aqueous-phase scission of the hafnium–oxygen bond in Hf(OH)$_3$-OHf(OH)$_3$ (a molecular model for HfO$_2$) by the OH⁻ ion, 4 additional explicit water molecules, 1 M etchant, hydrolysis | LC-ωPBE-D3(BJ)/SMD//B3LYP-D4 (remark: this method missed its lab check; includes the metal's uptake of water; the metal may hold too few waters; forms with a further bridge, which can be much lower, were left out) | ΔG(separated reactants → reactant complex) at 25 °C -110.6 kJ mol⁻¹ | transition-state Gibbs energy with respect to the separated reactants (Hf–O scission, 25 °C) -56.2 kJ mol⁻¹ | relative Gibbs energy of the post-reaction complex (25 °C, separated reactants as zero) -92.7 kJ mol⁻¹
beta-Si$_3$N$_4$ (space group P6$_3$/m, hexagonal), silver in an interstitial position, μ$_i$ = μ$_i$(pure element) for every species | r²SCAN with HSE06 band edges (remark: a lower state may be missing; not checked against measurements) | midgap formation energy 3.11 eV | defect charge state q (E$_F$ at midgap) 1 e
HBr* on bixbyite In$_2$O$_3$(111) fluorinated with 3.4 bridging F per nm², adsorbed without dissociation, 0.56/nm² | r²SCAN+rVV10 (remark: at best metastable, as a reacted form is lower in r2SCAN+rVV10) | deformation energy of the substrate 0.04 eV | ΔE$_{def}$ of the adsorbate 0.00 eV | interaction energy of the strained adsorbate and surface in the distortion/interaction analysis -0.57 eV | dispersion component of the adsorption energy from the nonlocal correlation functional -0.17 eV | adsorption-induced change in zero-point energy 0.04 eV | largest harmonic wavenumber of the adsorbed species 2569 cm^-1
B at the (11-22)[1-100] symmetric tilt grain boundary in hcp Ru, one solute atom per 0.95 nm² | r2SCAN (remark: only its sign was checked against measurements; the host has moments that may be an artifact) | Rice-Wang ΔW$_{sep}$ per solute, most favorable free-surface site on either side of the fracture (< 0 embrittling) -0.45 eV | solute-induced change in work of separation, with the solute at its most stable site on either fracture surface -0.08 J m⁻²
reaction of B(CH$_3$)$_3$ with HCl to form BCl(CH$_3$)$_2$ and CH$_4$ in the gas phase | ωB97M-V//ωB97X-D3(BJ) (remark: this method missed its lab check on activation energies) | Δ‡H at 298 K (singlet PES, referenced to separated reactants) 76.6 kJ mol⁻¹
isolated neutral He–Ir atom pair, ΔE = E$_{pair}$ − ΣE_atom, lowest electronic state identified | scalar-relativistic PBE0 (remark: not checked against measurements; lacks spin-orbit coupling, which matters here) | interaction energy at a separation of 2 Å 0.323 eV | interaction energy at a separation of 2.2 Å 0.188 eV | interaction energy at a separation of 2.4 Å 0.109 eV | interaction energy at a separation of 2.6 Å 0.061 eV | interaction energy at a separation of 2.8 Å 0.032 eV
Ir (space group Fm-3m, cubic), substitutional W (Ir site) at the 1/2⟨110⟩ dislocation of edge character, 1/2⟨110⟩(111) slip system, dislocation line along ⟨112⟩, one defect every 9.4 Å along the dislocation | RPBE on PBEsol geometries (remark: the same calculation in r2SCAN missed its lab check in other metals) | dislocation binding energy E$_b$ (E$_b$ > 0 means attraction) 0.38 eV
α-As$_2$Te$_3$ (space group C2/m, monoclinic), chromium on the arsenic site, 4i Wyckoff site, 6 Te neighbours, mean distance 2.87 Å | DD-RSH-CAM | nearest-neighbor Cr-Te distance (charge state 0) 2.73 Å | Cr displacement from the ideal lattice site, charge state 0 0.18 Å | nearest-neighbor Cr-Te distance (charge state -1) 2.74 Å | Cr displacement from the ideal lattice site, charge state -1 0.09 Å
α-quartz SiO$_2$, fluorine in an interstitial position paired with aluminum on the silicon site, charge +1, spin 1/2, about C1 symmetry, nucleus: Si with 4 O at 1.59 to 1.66 Å, 1.66 Å from the atom with the most spin | DD-PBE0 on HSE06 geometries (remark: a lower, rearranged state exists; HSE06, which gave the structure, may spread the hole too far) | site spin magnetisation (Voronoi-cell integration) -0.013 electrons
CuAl$_2$ (space group I4/mcm, tetragonal), gold on the aluminum site | PBEsol on r²SCAN geometries (remark: not checked against measurements) | dissolution energy of Au with elemental bulk Au and Al as reference states 0.05 eV
gaseous InOF⁻, doublet, anion of: fluorooxoindium | ωB97X-D3(BJ) | harm. freq. (mode 1/3, ascending) 120 cm^-1 | harm. freq. (mode 2/3, ascending) 421 cm^-1 | harm. freq. (mode 3/3, ascending) 493 cm^-1
AlHI$_2$_ads on molybdenum (110) | RPBE//rev-vdW-DF2 (remark: the same calculation in rev-vdW-DF2 missed its lab check on binding energies; a bond is so stretched that an adsorbate may be little more than its pieces; some starts fell apart, so it may be short-lived) | harmonic ΔG$_{ads}$ at 200 °C, 10 Pa -1.50 eV | harmonic ΔG$_{ads}$ at 300 °C, 10 Pa -1.24 eV | harmonic ΔG$_{ads}$ at 400 °C, 10 Pa -0.97 eV
amorphous oxide with a metal composition of In:Ga:Zn = 2:1:3, Zn atom (bonded to 4 O and 1 H; to 4 O without the defect; 2.12 Å from the defect) at interstitial H (charge -1; as H on metal; nearest metals Zn at 1.6 Å, Zn at 1.9 Å, Zn at 2.1 Å, Zn at 2.3 Å and Zn at 3.0 Å) | HSE06 on r²SCAN geometries (remark: such values missed their lab check; a learned potential made the glass; usually not the lowest form at this charge) | nuclear quadrupole coupling constant C_Q of ⁶⁷Zn 32.9 MHz
splitting of cyclo[CH(SiH$_2$)CHCHCHCH]* into cyclopentadienyl* and SiH$_2$* on C54-type TiSi$_2$(111) with Si termination | r²SCAN+rVV10//rev-vdW-DF2 (remark: not checked against measurements; the surface itself rearranges) | reaction energy at infinite separation of the adsorbed species -0.32 eV
hydroxylated ZrO$_2$(-111) in the monoclinic phase, with 4.5 bridging OH/nm², reaction O-[C4H12NSi]* + Ru(EtCp)2 → O-Ru(EtCp)* + [C4H12NSi]EtCp* (Ru(EtCp)2 = bis(ethylcyclopentadienyl)ruthenium) at a full inhibitor layer of bis(dimethylamino)dimethylsilane (bound by SiMe2(NMe2)2 + H* → SiC4H12N* + C2H7N; 2.3 per nm²), less one molecule per cell,, 1.33 nm² supercell | rev-vdW-DF2//r²SCAN+rVV10 (remark: not checked against measurements; from a constrained structure, not a true saddle) | E$_{TS}$ relative to the separated reactants 5.66 eV | E$_{TS}$ − E$_{IS}$, with the adsorbed state as initial state (IS) 6.66 eV
amorphous oxide with a metal composition of In:Ga:Zn = 2:1:1, 18 Zn atoms, melt-quench model no. 1, without defects | r²SCAN with semicore states (remark: such values missed their lab check; a learned potential made the glass) | avg. ⁶⁷Zn QCC magnitude (C_Q, all sites) 21.5 MHz | site-averaged magnitude of the ⁶⁷Zn NMR quadrupolar coupling C_Q (13 sites with 4 O in the first coordination shell) 21.1 MHz | site-averaged magnitude of the ⁶⁷Zn NMR quadrupolar coupling C_Q (4 sites with 5 O in the first coordination shell) 13.2 MHz
amorphous oxide with a metal composition of In:Ga:Zn = 2:1:2, O atom (bonded to 4 Zn; 3.07 Å from the defect) at interstitial H (charge -1; as H on metal; nearest metals Zn at 1.6 Å, In at 2.0 Å, Zn at 2.8 Å, Zn at 3.5 Å and Zn at 3.6 Å) | r2SCAN (remark: such values missed their lab check; a learned potential made the glass; usually not the lowest form at this charge) | C_Q (e²qQ/h) of ¹⁷O -1.95 MHz | asymmetry η$_Q$ of the quadrupole coupling tensor 0.81
wz-AlN with a cation-site Sc concentration of 27.1%, zero stress, single Al$_{35}$Sc$_{13}$N$_{48}$ SQS, lowest-energy unconstrained switching path found, 48 f.u. reversed | PBEsol (remark: not checked against measurements) | polarization switching barrier 70.0 meV per formula unit
low-density a-InGaZnO$_4$ (ρ = 5.24 g/cm³), O atom (bonded to 2 In and 2 Ga; 2.98 Å from the defect) at an O vacancy holding two H (charge 0; as two H on metals; the missing O was bonded to 2 Ga and 1 Zn; nearest metals Ga at 1.9 Å, Zn at 2.1 Å, Ga at 2.2 Å, In at 3.4 Å and Ga at 3.7 Å) | r2SCAN (remark: such values missed their lab check; a learned potential made the glass) | C_Q (e²qQ/h) of ¹⁷O -3.34 MHz | asymmetry η$_Q$ of the quadrupole coupling tensor 0.59
amorphous oxide with a metal composition of In:Ga:Zn = 2:2:1, Ga atom (bonded to 4 O; 3.69 Å from the defect) at interstitial H (charge -1; as H on metal; nearest metals Zn at 1.8 Å, In at 1.8 Å, Ga at 2.5 Å, Ga at 3.1 Å and In at 3.2 Å) | r2SCAN (remark: not checked against measurements; a learned potential made the glass; usually not the lowest form at this charge; without the cell's charged background, about 0.2 eV higher per unit of positive charge; with the core hole its sign may differ) | ΔE$_B$(Ga 1s, initial state) with respect to the pristine-film Ga average -0.24 eV | Ga 1s binding energy shift without final-state effects, relative to the same atom in the absence of the defect -0.05 eV
wurtzite ZnO, tin on the zinc site paired with copper on the zinc site, charge +1, atom: Sn with 4 O at 1.95 to 2.04 Å, part of the defect | PBEsol ΔSCF on r²SCAN geometries (remark: such values missed their lab check, which had only other elements; less sure, as charge may have moved towards the hole) | Sn 3d BE shift referenced to the tin-on-zinc defect with charge +2 -0.70 eV
bare W(110), reaction AlMe3 → AlMe2* + Me* (AlMe3 = trimethylaluminium) at a full inhibitor layer of (dimethylamino)trimethylsilane (bound by SiMe3(NMe2) → SiC5H14N* + ½ H2; 2.0 per nm²), less one molecule per cell,, 1.48 nm² cell | optB88-vdW//r²SCAN+rVV10 (remark: not checked against measurements) | E$_{TS}$ relative to the separated reactants -1.76 eV | E$_{TS}$ − E$_{IS}$, with the adsorbed state as initial state (IS) 0.06 eV | ΔE, separated reactants → adsorbed products -2.20 eV
β-Ga$_2$O$_3$ (space group C2/m, monoclinic), lithium in an interstitial position, in the q = +1 charge state | PBEsol | minimum lithium–gallium separation r$_{min}$ 2.31 Å | Li–Ga stretching force constant for the nearest Ga atom 4.5 eV/Å² | separation of lithium from its 2nd nearest neighbouring gallium atom 2.39 Å | radial Li–Ga force constant k$_r$ (2nd closest neighbouring Ga atom) 3.8 eV/Å²
PhSH adsorbed on bare α-MoO3(010), adsorbed without dissociation, 0.77/nm² | rev-vdW-DF2//r²SCAN+rVV10 (remark: not checked against measurements; the gap nearly closes, so it's sensitive to the cell and method) | ΔE$_{ads}$ (negative means binding) -0.49 eV
m-HfO$_2$, vacant oxygen site paired with indium on the hafnium site, O sublattice position coordinated by 3 Hf atoms, mean separation 2.08 Å, total spin magnetization 1 μB (charge state 0), 0 μB (charge state -1) | HISS + one-dimensional multiphonon theory with HSE06 coupling (remark: one charge is never the lowest (negative U); one vibration describes it poorly; depends on where the coupling is taken; such values missed their lab check badly, and real capture can be far faster) | direct MPE electron capture cross section at room temperature (initial charge 0) 2.1e-17 cm²
As substituting for Si at the coincidence interface of Si-terminated CoSi2(111) with Ru(0001), one solute atom per 0.86 nm², matched at 7:13 surface cells, rotated by 5.2°, Ru strained by 2% and 2% | r2SCAN (remark: not checked against measurements; an idealized interface, with no sites tried inside the Ru; the conductor would break within itself first) | surface segregation energy of a substitutional solute from bulk CoSi$_2$ onto the CoSi$_2$ fracture surface (< 0 when bound) -1.47 eV
CoSi (space group P2$_1$3, cubic), iridium on the silicon site | r²SCAN + defect scattering theory (remark: not checked against measurements; only the initial slope, as a whole at.% may add far less; it's magnetic in only some functionals) | residual resistivity per atomic percent in the dilute limit 925 μΩ cm per at.%
pyridine adsorbed on bare Ge(100), with buckled dimers (p(2×2)), adsorbed without dissociation, 0.78/nm² | r²SCAN+rVV10 | net charge of the adsorbed species by Bader partitioning 0.07 e | adsorption-induced vacuum level shift -1.17 eV
bare TiN(100), reaction [C6H13S]* + MoO2Cl2 → Cl* + [C6H13S]MoO2Cl at a full inhibitor layer of hexanethiol (bound by HexSH → C6H13S* + ½ H2; 5.6 per nm²), less one molecule per cell,, 1.78 nm² cell | optB88-vdW//r²SCAN+rVV10 (remark: not checked against measurements; a lower path may exist; from a constrained structure, not a true saddle; its electronic state is in doubt; the top may be a constrained point on the way into the layer) | E$_{TS}$ relative to the separated reactants -0.35 eV
the gas-phase dissociation SnCl2(C2H4) → SnCl(C2H4) + Cl | B2GP-PLYP-D3(BJ)//ωB97X-D3(BJ) (remark: not checked against measurements) | bond dissociation energy at 0 K 3.75 eV
[YF$_3$(H$_2$O)$_4$] (solvent: water), capped octahedral, singlet | B3LYP-D4/C-PCM with no outer waters | shortest Y–F bond length 2.129 Å | greatest distance from Y to a bonded F atom 2.140 Å | r$_{min}$(Y–O$_{water}$) 2.471 Å | longest Y–O(H2O) bond 2.497 Å
the gas-phase dissociative electron attachment e⁻ + Fe(CO)4(NH3) → Fe(CO)3(NH3)⁻ + CO | r²SCAN-D4//ωB97X-D3(BJ) (remark: not checked against measurements; the double hybrid and the other functionals disagree) | thermochemical onset at 0 K 0.47 eV